compound & system & theory & remark & shortest oxygen–tungsten distance, from the molecule to the surface [Å] & shortest hydrogen–nitrogen distance, from the molecule to the surface [Å] & Δd_max(O–H)/d_0 upon adsorption [%] & total Bader charge of the adsorbed molecule [e] \\
\hline
bare W(110) & H2O adsorbed on a full inhibitor layer of hexamethyldisilazane (bound by SiMe3(NHSiMe3) → Si2C6H18N* + ½ H2; 2.0 per nm²), 1.48 nm² cell & r2SCAN+rVV10 & includes a rearrangement of the surface; some of the layer's molecules broke further as it was packed & 2.24 & 1.77 & 5 & -0.04 \\